Compound & Space group & System & Functional & Remark & Result \\
\hline
ordered Ge0.25Si0.75 & P-4m2 & tantalum-on-germanium substitution, ordered phase of the alloy & r²SCAN with HSE06 band edges & spin-orbit coupling matters here, and is left out; less sure for a partly filled d or f shell; this method missed its lab check & transition level above valence band (+1/0) 0.25 eV; transition level below conduction band (+1/0) 0.68 eV; transition level above valence band (0/-1) 0.65 eV; transition level below conduction band (0/-1) 0.27 eV \\
B-Nb2O5 & - & ruthenium interstitial & G0W0 from r²SCAN + r²SCAN relaxation energies & a lower state may be missing; less sure for a partly filled d or f shell; a charge may not be stable; the host's gap is unsure; not converged with the cell's size; not checked against measurements & transition level above valence band (+3/+2) 2.04 eV \\
BN & F-43m & Si on N's site & HSE06 & the host's gap may be too narrow; not checked against measurements & transition level above valence band (0/-1) 2.79 eV; transition level below conduction band (0/-1) 3.00 eV \\
CdI2-type HfS2 & - & arsenic interstitial & HSE06 & a lower state may be missing; the guest may have taken a host atom's site; not converged with the cell's size; this method missed its lab check & transition level above valence band (+3/+1) 1.49 eV; transition level below conduction band (+3/+1) 0.34 eV \\
cubic diamond (C) & - & substitutional bismuth & G0W0 from r²SCAN + r²SCAN relaxation energies & spin-orbit coupling matters here, and is left out; not converged with the cell's size; the host's gap may be too narrow; not checked against measurements & transition level above valence band (+1/0) 4.76 eV; transition level above valence band (0/-1) 5.79 eV \\
cubic Y2O3 & Ia-3 & interstitial Al & DD-RSH-CAM & a lower state may be missing; the host's gap may be too wide; this method missed its lab check & transition level above valence band (+3/+2) 5.28 eV; transition level below conduction band (+3/+2) 1.80 eV; transition level above valence band (+2/0) 6.01 eV; transition level below conduction band (+2/0) 1.07 eV \\
ordered Hf0.5Zr0.5O2 & Cmmm & erbium-on-hafnium substitution & DD-RSH-CAM & a lower state may be missing; this method missed its lab check; 4f levels left out & transition level above valence band (0/-1) 1.34 eV; transition level below conduction band (0/-1) 5.12 eV \\
(OH)_S defect in isolated 1L 1T-SnS2 & - & - & r²SCAN+rVV10 with spin–orbit coupling & a shallow level, mostly set by the cell's size; depends on the cell's size; such values missed their lab check & transition level above valence band (+1/0) 1.56 eV; transition level below conduction band (+1/0) 0.40 eV; transition level relative to the vacuum level (+1/0) -5.55 eV \\